Task: estimate the rev-vdW-DF2//r²SCAN+rVV10 result for the reaction 1/2 F2(g) → F(surface) on F adsorbed on clean GaN(10-10), coverage 8.1 nm⁻² (0.99 nm² slab cell) (remark: not checked against measurements; a rebuilt layer, which a real surface needn't reach).
Answer: mean ΔE_rxn from zero up to this coverage -3.36 eV and mean reaction energy between 6.1 nm⁻² and this coverage -3.75 eV

Task: estimate the r²SCAN+rVV10 result for the reaction HBr(g) → HBr(surface, split or whole) on initially bare GaAs(110), after adsorbing 4.4 HBr per nm² (1.35 nm² cell) (remark: this method missed its lab check on metals).
Answer: mean ΔE_rxn from zero up to this coverage -1.65 eV and mean reaction energy between 2.2 nm⁻² and this coverage -1.73 eV

Q: What does rev-vdW-DF2//r²SCAN+rVV10 give for the reaction O(g) → O(surface) on Rh(111) slab, initially bare, with O surface coverage of 4.0 atoms per square nanometre (0.75 nm² slab cell) (remark: r2SCAN+rVV10 missed its lab check; r2SCAN+rVV10's magnetism here may be an artefact)?
A: The mean ΔE_rxn from zero up to this coverage is -5.27 eV.

Q: What does RPBE//r²SCAN+rVV10 give for the reaction H(surface) + 1/2 Br2(g) → Br(surface) + 1/2 H2(g) on Br-substituted H/4H-SiC(0001) (one H atop each outermost Si, 12.2 H per nm² replaced) (0.98 nm² slab cell) (remark: r2SCAN+rVV10 missed its lab check on metals; a rebuilt layer, which a real surface needn't reach; on the hexagonally stacked one of this polytype's two terraces)?
A: The mean ΔE_rxn from zero up to this coverage is 0.20 eV.

Q: What does r²SCAN+rVV10 give for the reaction 1/2 Cl2(g) → Cl(surface) on Ir(100) slab, initially bare, with Cl surface coverage of 6.8 atoms per square nanometre (1.18 nm² slab cell) (remark: this method missed its lab check)?
A: The mean ΔE_rxn from zero up to this coverage is -2.31 eV and the mean reaction energy between 3.4 nm⁻² and this coverage is -2.27 eV.

Q: What does r²SCAN+rVV10 give for the reaction Cl(g) → Cl(surface) on originally adsorbate-free Si(111) in the (2×2) adatom/rest-atom reconstruction, with 1.3 Cl nm⁻² added by adsorption (1.53 nm² slab cell) (remark: this method missed its lab check on metals)?
A: The mean ΔE_rxn from zero up to this coverage is -4.09 eV.

Q: What does (RPA+rSE)@PBEsol//r²SCAN+rVV10 give for the reaction O(surface) + 2 HF(g) → 2 F(surface) + H2O(g) on fluorinated monoclinic ZrO2 (001) slab, 7.5 bridging F per nm², 3.7 O per nm² replaced by 2 F each (1.07 nm² slab cell) (remark: not checked against measurements; rSE may overbind here)?
A: The mean ΔE_rxn from zero up to this coverage is -1.81 eV.

Q: What does RPBE//r²SCAN+rVV10 give for the reaction O(g) → O(surface) on 21.7 O per nm² adsorbed on fully Cl-capped Ge(111) (one Cl on every topmost Ge) (1.25 nm² slab cell) (remark: r2SCAN+rVV10 missed its lab check on metals; a rebuilt layer, which a real surface needn't reach)?
A: The mean ΔE_rxn from zero up to this coverage is -4.94 eV.

Q: What does rev-vdW-DF2//r²SCAN+rVV10 give for the reaction 1/2 Cl2(g) → Cl(surface) on Cl adsorbed on clean In0.5Ga0.5As(110), coverage 4.1 nm⁻² (1.46 nm² slab cell) (remark: r2SCAN+rVV10 missed its lab check on metals; a rebuilt layer, which a real surface needn't reach; the alloy is an ordered stand-in)?
A: The mean ΔE_rxn from zero up to this coverage is -1.73 eV and the mean reaction energy between 2.7 nm⁻² and this coverage is -1.52 eV.

Q: What does RPBE//r²SCAN+rVV10 give for the reaction HCl(g) → HCl(surface, split or whole) on diamond(111), with one H on each top C atom, after adsorbing 1.1 HCl per nm² (0.88 nm² cell) (remark: r2SCAN+rVV10 missed its lab check on metals; a rebuilt layer, which a real surface needn't reach)?
A: The mean ΔE_rxn from zero up to this coverage is 3.30 eV.

Task: estimate the rev-vdW-DF2//r²SCAN+rVV10 result for the reaction F(g) → F(surface) on Cu(100) slab, initially bare, with F surface coverage of 11.8 atoms per square nanometre (1.01 nm² slab cell) (remark: r2SCAN+rVV10 missed its lab check; a rebuilt layer, which a real surface needn't reach).
Answer: mean ΔE_rxn from zero up to this coverage -3.92 eV

Q: What does r²SCAN+rVV10 give for the reaction Cl(g) → Cl(surface) on Ta(110) slab, initially bare, with Cl surface coverage of 6.5 atoms per square nanometre (0.92 nm² slab cell) (remark: this method missed its lab check)?
A: The mean ΔE_rxn from zero up to this coverage is -4.95 eV.

Q: What does RPBE//r²SCAN+rVV10 give for the reaction HI(g) → I(surface) + 1/2 H2(g) on Ru(10-10) slab, initially bare, with I surface coverage of 6.5 atoms per square nanometre (0.92 nm² slab cell) (remark: r2SCAN+rVV10 missed its lab check; its electronic state is in doubt; r2SCAN+rVV10's magnetism here may be an artefact)?
A: The mean ΔE_rxn from zero up to this coverage is -1.57 eV.

Q: What does r²SCAN+rVV10 give for the reaction F(g) → F(surface) on Au(111) slab, initially bare, with F surface coverage of 1.1 atoms per square nanometre (0.87 nm² slab cell) (remark: this method missed its lab check)?
A: The mean ΔE_rxn from zero up to this coverage is -2.90 eV.

Q: What does RPBE//r²SCAN+rVV10 give for the reaction HBr(g) → HBr(surface, split or whole) on initially bare rutile SnO2(110), after adsorbing 2.3 HBr per nm² (1.29 nm² cell) (remark: not checked against measurements; sensitive to the slab's thickness)?
A: The mean ΔE_rxn from zero up to this coverage is -1.62 eV and the mean reaction energy between 1.6 nm⁻² and this coverage is -1.55 eV.

Q: What does rev-vdW-DF2//r²SCAN+rVV10 give for the reaction O(surface) + 2 HCl(g) → 2 Cl(surface) + H2O(g) on initially bare rutile GeO2(110), after replacing 1.9 O per nm² by 2 Cl each (1.07 nm² cell) (remark: not checked against measurements; sensitive to the slab's thickness)?
A: The mean ΔE_rxn from zero up to this coverage is -1.08 eV and the mean reaction energy between 0.9 nm⁻² and this coverage is -1.07 eV.

Q: What does RPBE//r²SCAN+rVV10 give for the reaction S(g) → S(surface) on S adsorbed on clean ZrN(100), coverage 7.2 nm⁻² (0.84 nm² slab cell) (remark: not checked against measurements; a rebuilt layer, which a real surface needn't reach; the slab may be too thin)?
A: The mean ΔE_rxn from zero up to this coverage is -4.27 eV.

Task: estimate the r²SCAN+rVV10 result for the reaction Br(g) → Br(surface) on Pd(111) slab, initially bare, with Br surface coverage of 7.6 atoms per square nanometre (0.79 nm² slab cell) (remark: this method missed its lab check; a rebuilt layer, which a real surface needn't reach; its electronic state is in doubt; r2SCAN+rVV10's magnetism here may be an artefact).
Answer: mean ΔE_rxn from zero up to this coverage -2.75 eV

Task: estimate the rev-vdW-DF2//r²SCAN+rVV10 result for the reaction NH3(g) → N(surface) + 3/2 H2(g) on N adsorbed on clean InP(110), coverage 1.4 nm⁻² (1.47 nm² slab cell) (remark: r2SCAN+rVV10 missed its lab check on metals; a rebuilt layer, which a real surface needn't reach; this coverage is unstable against its neighbours, or a lower structure was missed).
Answer: mean ΔE_rxn from zero up to this coverage 1.53 eV

Q: What does rev-vdW-DF2//r²SCAN+rVV10 give for the reaction HCl(g) → HCl(surface, split or whole) on hydroxylated, reconstructed SrO-terminated (001) surface of tetragonal SrTiO3, with OH bridging two Sr and lattice OH, after adsorbing 6.6 HCl per nm² (1.21 nm² slab cell) (remark: not checked against measurements; a rebuilt layer, which a real surface needn't reach)?
A: The mean ΔE_rxn from zero up to this coverage is -1.56 eV and the mean reaction energy between 5.0 nm⁻² and this coverage is -1.38 eV.

Q: What does HSE06//r²SCAN+rVV10 give for the reaction HBr(g) → HBr(surface, split or whole) on initially clean m-WO3(001) with an adsorbed HBr density of 3.7 × 10¹⁴ cm⁻² (1.08 nm² slab cell) (remark: not checked against measurements)?
A: The mean ΔE_rxn from zero up to this coverage is -0.48 eV and the mean reaction energy between 2.8 nm⁻² and this coverage is -0.44 eV.

Task: estimate the HSE06//r²SCAN+rVV10 result for the reaction HBr(g) → HBr(surface, split or whole) on initially clean m-HfO2(-111) with an adsorbed HBr density of 5.3 × 10¹⁴ cm⁻² (1.31 nm² slab cell) (remark: not checked against measurements; a rebuilt layer, which a real surface needn't reach).
Answer: mean reaction energy between 3.1 nm⁻² and this coverage -0.94 eV

Q: What does RPBE//r²SCAN+rVV10 give for the reaction OH(surface) + HCl(g) → Cl(surface) + H2O(g) on hydroxylated anatase TiO2(001), with 4.7 terminal OH per nm², after replacing 4.7 OH per nm² by Cl (1.28 nm² cell) (remark: not checked against measurements)?
A: The mean ΔE_rxn from zero up to this coverage is 0.10 eV and the mean reaction energy between 3.1 nm⁻² and this coverage is 0.30 eV.

Q: What does r²SCAN+rVV10 give for the reaction H(g) → H(surface) on initially bare β-Si3N4(10-10), after adsorbing 4.5 H per nm² (1.32 nm² cell) (remark: not checked against measurements; a rebuilt layer, which a real surface needn't reach)?
A: The mean ΔE_rxn from zero up to this coverage is -4.03 eV.